Computed values

When AgCdZnTe3 (C2/m) is calculated with r2SCAN+rVV10, the bulk modulus B is 39 GPa.
When anti-K2NiF4-type Bi2Ca4O is calculated with r²SCAN, the bulk modulus B is 49 GPa.
When In2AsTe (P-3m1) is calculated with r2SCAN+rVV10, the bulk modulus B is 31 GPa.
When La3ScO6 (R-3) is calculated with r²SCAN, the bulk modulus B is 130 GPa.
We ran r²SCAN on InAc2O2 (I4/mmm) and found that its bulk modulus B is 51 GPa.
When Sn7Hf5O24 (Pmmm) is calculated with r2SCAN+rVV10, the bulk modulus B is 220 GPa.
We ran r²SCAN on Ba5SrPb2Ti3SnO18 (P1) and found that its bulk modulus B is 122 GPa.
When Sn9Ti3O16 (C222) is calculated with r²SCAN, the bulk modulus B is 71 GPa.
When RuCa3LiO6 (R-3c) is calculated with r²SCAN, the bulk modulus B is 114 GPa.
When VGaF5 (C2/c) is calculated with r2SCAN+U, the bulk modulus B is 68 GPa.
We ran r²SCAN on Al3Ga4Zn3Ge3N13 (C2221) and found that its bulk modulus B is 196 GPa.
We ran r²SCAN on Fe4Sb5Te3 (P1) and found that its bulk modulus B is 59 GPa.
When Ga6NiFe (Pmn21) is calculated with r2SCAN+rVV10, the bulk modulus B is 101 GPa.
We ran r2SCAN+D4 on ZnMo6S14Cl10 (R3m) and found that its bulk modulus B is 21 GPa.
We ran r²SCAN on CdLi3SbO5 (P-1) and found that its bulk modulus B is 92 GPa.
We ran r2SCAN+rVV10 on YGeCl (P4/nmm) and found that its bulk modulus B is 67 GPa.
When G-phase Co16Zr6Ge7 is calculated with r²SCAN, the bulk modulus B is 175 GPa.
We ran r²SCAN on KGeTaO5 (P21/c) and found that its bulk modulus B is 72 GPa.
When TaTi2C2N (P63/mmc) is calculated with r²SCAN, the bulk modulus B is 295 GPa.
When Ti5Si (R32) is calculated with r²SCAN, the bulk modulus B is 129 GPa.
When Zr3O (P321) is calculated with r²SCAN, the bulk modulus B is 138 GPa.
We ran r2SCAN+rVV10 on K9HC13O(OH)8 (P-1) and found that its bulk modulus B is 38 GPa.
We ran r2SCAN+rVV10 on Sr7KAs3Te3 (R3) and found that its bulk modulus B is 36 GPa.
When Zn7Mg3Li10N10 (Pmn21) is calculated with r²SCAN, the bulk modulus B is 121 GPa.
When V2SnI6 (P-31m) is calculated with r2SCAN+rVV10, the bulk modulus B is 18 GPa.
We ran GGA-PBEsol on palmierite-type Nb2Ba3O8 (R-3m) and found that its bulk modulus B is 74 GPa.
We ran r2SCAN+U on C2/c clinoferrosilite (FeSiO3) and found that its bulk modulus B is 83 GPa. Measurements on it find a bulk modulus of 113 GPa (clinoferrosilite, C2/c, single crystal, isothermal, third-order Birch-Murnaghan fit, high-pressure phase extrapolated to zero pressure, high-pressure single-crystal XRD).
When Hg2Ti9C6F4 (P-31m) is calculated with GGA-PBEsol, the bulk modulus B is 77 GPa.
We ran r²SCAN on CuNa2As (Cmcm) and found that its bulk modulus B is 34 GPa.
When AuCu5CsP2 (P4/mmm) is calculated with r²SCAN, the bulk modulus B is 49 GPa.
We ran r2SCAN+U+rVV10 on HfNiLa2O6 (P21/c) and found that its bulk modulus B is 167 GPa.
When Sn2Zr3ON (P2/m) is calculated with r²SCAN, the bulk modulus B is 132 GPa.